Computed values

| Formula | Space group | Theory | Second-order elastic constant C33 [GPa] | Second-order elastic constant C44 [GPa] | Poisson's ratio (Hill) | Polycrystalline longitudinal sound velocity [km/s] | vt (polycrystal) [km/s] | θD from the mean sound velocity [K] |
|---|---|---|---|---|---|---|---|---|
| ZrTi3Sb2P2 | P3m1, trigonal | PBEsol | 201.3 | 123.0 | 0.250 | 6.048 | 3.492 | 438.5 |
| La2ScAg3 | P4/mmm, tetragonal | HSE06 | 86.53 | 27.10 | 0.346 | 3.424 | 1.661 | 189.3 |
| Ti2RhPtIn2 | P-6m2 | HSE06 | 300.7 | 17.31 | 0.389 | 4.505 | 1.917 | 251.8 |
| Ti3Mo3RhCu | R3, rhombohedral | PBEsol | 290.1 | 112.2 | 0.312 | 6.209 | 3.246 | 441.0 |